| Crystal | Space group | Case | Method | Ionisation energy [eV] |
|---|---|---|---|---|
| MgCd2Zn2S5 | Cm | (010) surface, 3.9 Å film | HISS+SOC | 7.22 |